According to PBE, rhombohedral titanium bismuth scandium oxide TiBiSc2O6 [R3, #146] has a magnetic moment per atom of 0.10 μB per atom.